baddeleyite (zirconia), Sr_Zr–Ta_Zr, charge 0, spin 1/2, about C1 symmetry, nucleus: Zr with 7 O at 2.04 to 2.24 Å, 3.13 Å from the atom with the most spin | DD-PBE0 on HSE06 geometries (remark: this charge is never the stable one) | ⁹¹Zr quadrupole coupling constant C_Q -23.9 MHz | atomic spin population (Voronoi partitioning) -0.004 electrons
ZrSiO4 [I41/amd], F on O's site next to P on Si's site, charge -1, spin 1/2, about C1 symmetry, nucleus: Zr with 1 F at 2.10 Å and 7 O at 2.17 to 2.33 Å, 3.47 Å from the atom with the most spin | PBEsol on HSE06 geometries (remark: not checked against measurements; this charge is never the stable one) | ⁹¹Zr quadrupole coupling constant C_Q -33.1 MHz
β-Ga2O3 [C2/m], Zn on Ga's site next to Zr on Ga's site, charge +1, spin 1/2, on the Ga site with 4 O at a mean 1.84 Å and the Ga site with 6 O at a mean 2.00 Å, about C1 symmetry, nucleus: Zr with 6 O at 1.97 to 2.21 Å, part of the defect, 4.67 Å from the atom with the most spin | DD-PBE0 on HSE06 geometries | ⁹¹Zr quadrupole coupling constant C_Q -43.1 MHz | atomic spin population (Voronoi partitioning) 0.000 electrons
ordered Hf₀.₅Zr₀.₅O₂ [Pc], Al_Hf–Ga_Hf, polar orthorhombic phase, Hf and Zr in alternate (001) planes, charge -1, spin 1/2, about C1 symmetry, nucleus: Zr with 7 O at 2.02 to 2.31 Å, 2.22 Å from the atom with the most spin | DD-PBE0 on HSE06 geometries (remark: this charge is never the stable one; the sign means little, as η is near 1) | ⁹¹Zr quadrupole coupling constant C_Q -33.5 MHz
2H-aluminum nitride, Zr_Al–V_Al, charge 0, spin 1, about Cs symmetry, nucleus: Zr with 5 N at 1.95 to 2.57 Å, part of the defect, 4.27 Å from the atom with the most spin | PBEsol on HSE06 geometries (remark: the sign means little, as η is near 1) | ⁹¹Zr quadrupole coupling constant C_Q -40.4 MHz
alpha-alumina [R3̄c], C_O–Zr_Al, charge 0, spin 1/2, about C1 symmetry, nucleus: Zr with 5 O at 2.00 to 2.18 Å and 1 C at 2.04 Å, part of the defect, 2.04 Å from the atom with the most spin | HSE06 | ⁹¹Zr quadrupole coupling constant C_Q 19.6 MHz | quadrupole asymmetry parameter 0.67 | atomic spin population (Voronoi partitioning) 0.081 electrons | local s-channel spin population (PAW-sphere projection) 0.029 electrons | net p-electron spin within the atom's projector augmented-wave sphere 0.014 electrons | d-orbital spin population in the atom's PAW sphere 0.048 electrons
monoclinic hafnium oxide [P2₁/c], Lu_Hf–Zr_Hf, charge 0, spin 1/2, about C1 symmetry, nucleus: Zr with 7 O at 2.01 to 2.27 Å, part of the defect, 3.8 Å from the atom with the most spin | DD-PBE0 on HSE06 geometries | ⁹¹Zr quadrupole coupling constant C_Q -24.5 MHz | atomic spin population (Voronoi partitioning) -0.001 electrons
alpha-quartz SiO2 [P3221], Zr on Si's site next to interstitial Cu, charge +2, spin 1/2, about C1 symmetry, nucleus: Zr with 4 O at 1.88 to 2.06 Å, part of the defect, 3.0 Å from the atom with the most spin | DD-PBE0 on HSE06 geometries (remark: not checked against measurements) | ⁹¹Zr quadrupole coupling constant C_Q -81.6 MHz